Computed values

[rev-vdW-DF2] unmodified tantalum (110), ordered monolayer of the alkyne C20H38 (R-C≡CH → RCC* + ½ H2, R = octadecyl), surface density 5.21 molecules per nm², 2 in each cell (remark: this kind of calculation missed its lab check; such tilts were far too large): mean tilt of the tails from the surface normal = 23.5 degrees
[r²SCAN on HSE06 geometries] zincblende Si0.5Ge0.5 (F-43m), F-O pair (F_{i}–O_{i}), an ordered alloy, charge 0, spin 1/2, about Cs symmetry, nucleus: Si with 4 Ge at 2.39 to 2.43 Å and 1 F at 2.70 Å, 6.13 Å from the atom with the most spin, mean of 2 alike (remark: this charge is never the stable one; sensitive to the k-mesh): net spin on the atom (in its Voronoi cell) = 0.022 electrons
[r²SCAN+rVV10] supported Nb_4 cluster on bare GaN(10-10), lowest-energy structure found, unreacted with the surface (remark: this method missed its lab check; the flat form isn't level): energy per atom relative to the bulk metal = 1.51 eV, binding energy per atom against free atoms (positive if bound) = 5.25 eV
[DFT-r2SCAN] AlAs (aluminium arsenide), interstitial In (In_{i}), lowest-energy structure on the migration pathway (remark: a rival form or path lies close; not checked against measurements): lowest principal value of the elastic dipole (positive if it expands the crystal) (charge +3, Fermi level at the valence band top) = 11.1 eV, middle principal value of the elastic dipole (positive if it expands the crystal) (charge +3, Fermi level at the valence band top) = 12.7 eV, highest principal value of the elastic dipole (positive if it expands the crystal) (charge +3, Fermi level at the valence band top) = 12.7 eV
[transition-state theory on r²SCAN+rVV10 with PBEsol's prefactor] lone Pt adatom on stepped Pd(111) at the B step (triangular microfacet) (remark: this method missed its lab check on barriers; the adatom is metastable, as it's lower once it enters or rearranges the surface; the slab's magnetism may be an artefact): rate per path of hopping along the step's foot (25 °C) = 17 s⁻¹, rate per path of hopping along the step's foot (100 °C) = 2800 s⁻¹, rate per path of hopping along the step's foot (250 °C) = 960000 s⁻¹, rate per path of hopping along the step's foot (400 °C) = 2.4e+07 s⁻¹
[LAK + Boltzmann transport with a constant mean free path] La5Cu4As4O4Cl2 (I4/mmm), r2SCAN structure (remark: not checked against measurements): transverse orbital magnetoresistance Δρ/ρ (averaged over three axes, with field times mean free path at 100 T nm) = 6.0 %, transverse orbital magnetoresistance Δρ/ρ (averaged over three axes, with field times mean free path at 1000 T nm) = 180 %, longitudinal orbital magnetoresistance Δρ/ρ (averaged over three axes, with field times mean free path at 100 T nm) = 4.8 %, longitudinal orbital magnetoresistance Δρ/ρ (averaged over three axes, with field times mean free path at 1000 T nm) = 28 %
[rev-vdW-DF2] Si3H8* → SiH3SiH2* + SiH3* on the (111) face of NiSi, Ni/Si-terminated, with 1.9 acac nm⁻² preadsorbed, 1.54 nm² cell, acac: acetylacetonate (remark: this method missed its lab check on clean surfaces' barriers; the surface itself rearranges; only an estimate, as no saddle converged; the clean surface's cell may differ in width): energy of the transition state less that on the clean surface, both relative to the gas = 0.27 eV
[r²SCAN+rVV10] 2H-MoS2 (P63/mmc) with Sn on 4.17% of the Mo sites (7.7×10²⁰ cm⁻³), bulk layered crystal, periodic array of neutral dopants, at the undoped r2SCAN+rVV10 lattice, site symmetry mm2 (remark: not checked against measurements; another form is close in energy, and other methods may prefer it): mean nearest-neighbor distance of Sn = 2.529 Å, shortest nearest-neighbor distance of Sn = 2.516 Å, longest nearest-neighbor distance of Sn = 2.554 Å, displacement of Sn from the lattice site = 0.03 Å, magnetic moment per dopant = 1.95 μB, mean nearest-neighbor distance of the replaced atom in the undoped host = 2.405 Å
[r²SCAN with a full core hole] amorphous In-Zn oxide (In:Zn = 2:1), O atom (of a hydroxyl; neighbours Zn at 2.13 Å (which has 5 O), In at 2.17 Å (6 O), In at 2.27 Å (6 O); H at 0.978 Å; 0.98 Å from the defect) at interstitial H (charge +1; as a hydroxyl; nearest metals Zn at 2.4 Å, In at 2.5 Å, Zn at 2.5 Å, In at 2.9 Å and Zn at 3.1 Å), 1 eV broadening, energy scale calibrated to ZnO's measured peak (remark: not checked against measurements; a learned potential made the glass): peak cross-section of the O K-edge absorption (1st of 3 peaks) = 1.18 Mb, peak cross-section of the O K-edge absorption (2nd of 3 peaks) = 0.99 Mb, peak cross-section of the O K-edge absorption (3rd of 3 peaks) = 0.49 Mb
[binary-encounter-Bethe (BEB) theory on Hartree-Fock orbitals with an ωB97M-V threshold] gaseous NiMe2(cod), name: (1,5-cyclooctadiene)dimethylnickel (remark: not checked against measurements; its ionization threshold is unsure): electron-impact ionization rate coefficient (Maxwellian electrons, kT = 2 eV) = 9.4e-16 m³/s, electron-impact ionization rate coefficient (Maxwellian electrons, kT = 3 eV) = 6e-15 m³/s, electron-impact ionization rate coefficient (Maxwellian electrons, kT = 5 eV) = 3.5e-14 m³/s, electron-impact ionization rate coefficient (Maxwellian electrons, kT = 10 eV) = 1.8e-13 m³/s
[TASK] N_O+F near the a-SiO2/a-InGaZnO4 interface (model 2), 3.5 Å from interface 1 on the amorphous InGaZnO4 side (remark: one site in one model; a metastable level in HSE06; the glass itself may hold the carrier; its depth differs with its charge; the same calculation in HSE06 missed its lab check): transition level above valence band of amorphous InGaZnO4 (-1/-2) = 0.55 eV
[rev-vdW-DF2] Ta–Cl bond cleavage in TaCl* on Al-terminated Al3Ta(110) precovered to 2.9 I per nm², periodic surface cell of 1.4 square nanometres: Ta-Cl distance in the transition state (breaking bond) = 3.52 Å, magnitude of the transition state's imaginary frequency (rigid slab) = 74 cm-1, net Bader charge on the adsorbate in the transition state = -0.55 e, zero-point correction to the forward barrier = -0.01 eV
[r²SCAN+rVV10] HfO2 in the tetragonal P42/nmc structure with V replacing 12.5% of the cations and N replacing 6.25% of the anions, fully relaxed, single Hf28V4O60N4 SQS (remark: the tetragonal cell is distorted, and is tetragonal only on average): density = 9.765 g/cm³, effective polar phonon frequency = 247 cm-1
[DD-PBE0] O interstitial in an amorphous In-Ga mixed oxide (In:Ga = 1:1 by moles of metal), site hosting a peroxo group at defect charge 0, one O neighboring Ga at 1.90 Å and In at 2.18 and 2.53 Å, its partner In at 2.13 and 2.43 Å, Fermi level at the bottom of the conduction band, with respect to 1/2 O2 (remark: a learned potential made the glass; not checked against measurements, and a related check on crystals missed; a single hole may be bound too weakly; one site in one model; a lower form of another sort isn't counted): formation energy (charge -1) = 0.05 eV
[r²SCAN-D4//ωB97X-D3(BJ)] intermediate of the gas-phase protolysis TiCpCl3 + N2H4 → Ti(NH2NH)CpCl2 + HCl, spin multiplicity 1, reacting bonds limited to the existing H-N and the new Ti-N (remark: not checked against measurements): enthalpy at 298 K relative to the separated reactants = -28.3 kJ/mol
[DD-PBE0 on HSE06 geometries] C (carbon) (Fd-3m), substitutional Nb dopant (Nb_{C}), charge -1, spin 1, about Td symmetry, nucleus: Nb with 12 C at 1.90 to 2.59 Å, part of the defect and with the most spin (remark: not checked against measurements): quadrupole coupling eQVzz/h of ⁹³Nb = 0.00 MHz
[PBEsol ΔSCF on r²SCAN+rVV10 geometries] non-crystalline SiO2 carrying 4.1 OH per nm² of surface, Ti atom (in Br2Ti; bonded to 2 Br, and to 2 O of the surface) of the adsorbed product of the step O-H* + O-TiBr3* → (O)2TiBr2* + HBr (earlier: TiBr4 binds at O-H and loses Br as HBr), adsorbate coverage of 0.69 per nm² (remark: its lab check passed, but had no case like this; one small patch, and a learned potential made the glass; the surface is metastable, as it has a lower form; its calibration, in a metal, may not carry over; the product may have lower forms; less sure for a transition metal in a compound): core-level Ti 2p3/2 binding energy (from the vacuum level of the adsorbate-free surface, calibrated to one measured line) = 463.31 eV
[HISS] C on Ga's site with added H near the interface of Al2O3 on GaN(0001), 1.3 Å into the GaN from its (0001) gallium-face interface with Al2O3 (interface 1) (remark: one site in one model; a metastable level in HSE06; the passivant doesn't stay bonded at the defect; includes a wider rearrangement of the stack; the same calculation in HSE06 missed its lab check): transition level above valence band of GaN (-1/-2) = 3.56 eV
[TASK on r²SCAN geometries] InGaZnO4 (R3m) with [Ti_Zn] = 4.9×10²⁰ cm⁻³ (4% of all Zn sites), Ga/Zn layer-ordered crystal, periodic neutral dopants, pristine r2SCAN cell, no SOC (remark: not checked against measurements): Fermi level above the conduction band edge = 1.027 eV
[ωB97M-V//ωB97X-D3(BJ)] gaseous IrCp(CO)(thf), name: carbonyl(cyclopentadienyl)(tetrahydrofuran)iridium: change in the cation's energy on relaxing from the neutral's geometry = -0.34 eV
[harmonic transition-state theory on optB88-vdW//rev-vdW-DF2] dissociation of adsorbed CH3OH to adsorbed CH3 and OH on the Ir(111) surface with CO preadsorbed at a coverage of 7.8 nm⁻², periodic surface cell of 1.03 square nanometres (remark: the same calculation in rev-vdW-DF2 missed its lab check on clean surfaces' barriers; the layer rearranges into a higher form than its reference, and a lower one may exist; a lower path, on which other bonds change too, may exist): log10 of the forward rate constant in s⁻¹ (200 °C) = -9.5, log10 of the forward rate constant in s⁻¹ (300 °C) = -5.6, log10 of the forward rate constant in s⁻¹ (400 °C) = -2.8, log10 of the backward rate constant in s⁻¹ (300 °C, per site at unit coverages) = -3.2, log10 of the reaction probability per collision from the gas (300 °C, if the layer doesn't block it) = -18.9
[LDA on r²SCAN+rVV10 geometries] isolated slab of 6 cation layers cleaved from bulk rutile GeO2 (P42/mnm) along the (101) plane, double-sided adsorption, 6 H2O per side per (2×1) cell of 46 Å² (remark: not checked against measurements): energy relative to the bulk rutile (P42/mnm) phase and free H2O at 0 K = -392.3 meV per cation
[r²SCAN (VASP)] BAs (boron monoarsenide) (F-43m), Ca solute atom at an B lattice site, coherent TB on (111),, rotational twin, -1 charge state, energy zero at its bulk site on the lower-energy side of the polar interface (remark: not checked against measurements; a lower structure may be missing; uncertain by about 0.005 eV from the potential step across the fault): site energy (1.1 Å from the fault's middle towards the anion face, in hexagonal stacking) = -0.128 eV, site energy (1.7 Å from the fault's middle towards the cation face, in cubic stacking) = -0.521 eV, site energy (3.8 Å from the fault's middle towards the anion face, in cubic stacking) = 0.162 eV, site energy (4.5 Å from the fault's middle towards the cation face, in cubic stacking) = 0.032 eV, site energy (6.6 Å from the fault's middle towards the anion face, in cubic stacking) = 0.034 eV
[DFT-r2SCAN] ordered In0.25Al0.75P (P-43m), interstitial Cl (Cl_{i}), ordered alloy (remark: the guest may have taken a host atom's site): distance from the Cl atom to its nearest neighbour, Al (charge +3) = 2.34 Å
[r²SCAN+rVV10 on r²SCAN geometries] borosilicate glass with 4 B per 15 Si and one extra Ni atom, q = +2, EF = Eg/2 above the VBM, average of the lowest-energy sites of all cells (remark: not checked against measurements; the glass is a bond-switching model): solution energy (against bulk Ni) = 4.25 eV, solution energy (against a free Ni atom) = -0.59 eV
[r²SCAN+rVV10] β-Si3N4(0001) functionalized with NH2 at 6.0/nm² and NH at 6.0/nm², band of the skeletal bend at Si bonded to C, N and two O (mixed with the skeletal bend at C bonded to two C and Si; skeletal bend at CH bonded to two C; the 2nd highest in wavenumber of 3 such; one mode per cell) at the reacting site after the step N-H* + SiPh(OMe)3 → N-SiPh(OMe)2* + MeOH, slab model with a cell area of 1.5 nm² (remark: not checked against measurements; the product may have lower forms; less sure, as it couples to atoms that were held): infrared intensity (per cell, field normal to the surface) = 37 km/mol
[HSE06 on r²SCAN geometries] non-crystalline In–Ga–Zn oxide with [In]:[Ga]:[Zn] = 4:1:1, In atom (bonded to 6 O at 2.12 to 2.34 Å), defect-free, melt-quenched sample 6 (remark: such values missed their lab check, which had only other elements; a learned potential made the glass): quadrupole coupling C_Q of ¹¹⁵In = -202 MHz
[G0W0@ωB97X-D3(BJ)//ωB97X-D3(BJ)] gaseous Sc(OH)(OEt)2, name: diethoxo(hydroxo)scandium (remark: not checked against measurements): binding energy of occupied level 13 (counted from the highest, with levels of like energy grouped) = 29.5 eV, binding energy of occupied level 14 (counted from the highest, with levels of like energy grouped) = 38.7 eV
[rev-vdW-DF2] HCO* on PF3-precovered Mo(110), 3.6 PF3 nm⁻², periodic surface cell of 1.12 square nanometres: net Bader charge on the adsorbate = -1.10 e, work function change on adsorption = 0.14 eV, highest harmonic wavenumber of the adsorbate = 2965 cm-1
[HSE06 ΔSCF on r²SCAN+rVV10 geometries] clean m-HfO2(-111), surface Hf atom (bonded to 6 O, and to C of the adsorbate; 1.1 Å below the adsorbate-free surface's top heavy atom) beside intact adsorbed CO, adsorbate coverage of 0.76 per nm² (remark: its lab check passed, but had no case like this; less sure for a transition metal in a compound): core-level Hf 4f7/2 binding-energy shift (relative to the substrate's own line) = 0.29 eV
[HISS] O dangling bond (backed by three Hf) with added H near the interface of amorphous HfO2 on monolayer MoS2, 1.5 Å from interface 2 on the amorphous HfO2 side (remark: one site in one model; a lower structure may be missing; not checked against measurements): passivation reaction energy (negative if exothermic) exchanging atoms with H2 molecules (Fermi level at mid-gap of monolayer MoS2) = -2.16 eV
[LDA on r²SCAN+rVV10 geometries] Pt(111)/w-AlN(0001)/Pt(111) capacitor in short circuit, 8 cation planes thick, fcc Pt strained to fit the film, abrupt single-domain model, with 1 N removed and 1 O added for each outermost cation at its top interface, polarized away from the top interface (remark: not checked against measurements; an electrode reconstructed; an electrode reconstructed in the reference capacitor; includes any change in the interface's reconstruction): energy change from the stoichiometric interface (relative to N2 and O2 at 0 K, uncorrected) = -3.03 eV per N replaced